An oxygen-site vacancy in tetragonal strontium zirconate in I4/mcm, no. 140 (at (0, 0, 0.25), Wyckoff 4a) was studied in HSE06 (remark: further charges may be stable; The perfect crystal gains by a distortion that a defect or a carrier set off in another calculation, so it is probably unstable at 0 K, and these numbers are for the undistorted form), where its (+2/+1) CTL above the VBM equals 3.72 eV, its (+2/+1) CTL below the CBM equals 1.50 eV, its (+1/0) CTL above the VBM equals 4.28 eV and its (+1/0) CTL below the CBM equals 0.94 eV.